Sn diffusion via vacancies in TiN in Fm-3m (N-site substitutional–vacancy pair, vacancy also on the N site) was studied in r²SCAN, where its QTAIM charge of Sn in the ground-state configuration equals -0.91 e, its μ(Sn) in the lowest-energy state equals 0 Bohr magnetons, its relaxation volume Ω_rel of the lowest-energy state equals 21.3 Å^3, its d_min(Sn-Ti) in the lowest-energy configuration equals 2.36 Å and its d_min(Sn-N) in the lowest-energy configuration equals 2.94 Å.

A Sn atom (bonded to 4 N, and to N of the surface) of intact adsorbed Sn(NMe2)4 on pristine (0001) facet of β-phase Si3N4 (θ = 0.67 nm⁻²) was studied in r²SCAN on r²SCAN+rVV10 geometries (remark: the surface is metastable, as it has a lower form), where its ground-state Bader charge of Sn equals 2.13 e.